Calculations on a substitutional Ga impurity in diamond-cubic Ge (Fd-3m, #227) (charge state -1, free-carrier scattering neglected) with HSE06 (partly with r²SCAN force constants) + T-matrix and Boltzmann transport (remark: the same calculation in r2SCAN missed its lab check on dopants that give free carriers) yield a lattice thermal conductivity at 300 K for a defect concentration of 1 × 10¹⁷ cm⁻³ of 66.5 W m-1 K-1, a lattice component of the thermal conductivity at 300 K with 1 × 10¹⁸ defects per cm³ of 66.4 W m-1 K-1, a κ<sub>L</sub> at 300 K with 1 × 10¹⁹ defects/cm³ of 66.0 W m-1 K-1, a phonon thermal conductivity at 300 K and a defect density of 1 × 10²⁰ cm⁻³ of 62.1 W m-1 K-1 and a phonon thermal conductivity at 300 K and a defect density of 1 × 10²¹ cm⁻³ of 46.2 W m-1 K-1.
Calculations on cubic Laves phase Al<sub>2</sub>La (Fd-3m, #227) (r2SCAN-optimized geometry) with r²SCAN + Boltzmann transport with a constant mean free path (remark: this method missed its lab check) yield a low-field ordinary Hall constant at 295 K (positive if hole-like) of 3.92 ×10⁻¹⁰ m³/C.
With HSE, we obtain for C54 TiGe2 (Fddd) (with a the shortest axis and c the longest) (remark: not checked against measurements) a ρ₀λ product along a (constant mean free path approximation) of 13.4 ×10⁻¹⁶ Ω m², a b-axis ρ₀λ figure of merit in the constant-mean-free-path approximation of 15.3 ×10⁻¹⁶ Ω m², a ρ₀λ product along c (constant mean free path approximation) of 15.4 ×10⁻¹⁶ Ω m² and a product of bulk resistivity and electron mean free path, averaged over current directions, with constant mean free path of 14.6 ×10⁻¹⁶ Ω m².
Calculations on Hf<sub>0.5</sub>Zr<sub>0.5</sub>O<sub>2</sub>:Si (Pca2₁, Si on 6.25% of cation sites) ((111)-oriented film, ε = -2% (biaxial), one Hf<sub>15</sub>Zr<sub>15</sub>Si<sub>2</sub>O<sub>64</sub> special quasirandom structure, monodomain, x1 along the long cell axis, x3 along P referenced to fluorite) with r²SCAN (remark: not checked against measurements) yield an effective d<sub>33</sub> of a film clamped by its substrate, along the film normal of -20.38 pm/V.